| Crystal | System | Method | Remark | Result |
|---|---|---|---|---|
| Si-Si bond oxidation in an aqueous medium with HO2⁻ as the oxidant (silicon represented by a SiF3-SiH3 cluster) | reactants plus 3 explicit H2O, etchant conc. 1 M, multistep oxidative route | PBE0-D3(BJ)/SMD//B3LYP-D4 | this method missed its lab check; in ωB97M-V/SMD it lies below a neighboring minimum, so is no barrier from that side | Gibbs energy of the third transition state relative to the separated reactants (Si-O breaks, 25 °C) -26.7 kJ/mol |
| the aqueous cleavage of the Si-Si bond of SiH3-SiH3 (a cluster model of silicon) by F⁻ | 2 further explicit waters, etchant at 1 mol/L, associative path | LC-ωPBE-D3(BJ)/SMD//B3LYP-D4 | this method missed its lab check; no saddle was found, so a constrained structure stands in for it | Gibbs energy of the third transition state relative to the separated reactants (Si-O forms, 25 °C) 96.9 kJ/mol |